DFT results

Task: estimate the PBEsol result for Ag3 F7 Fe1 [Cmmm] (remark: not the ground state).
Answer: formation enthalpy -1.40 eV atom⁻¹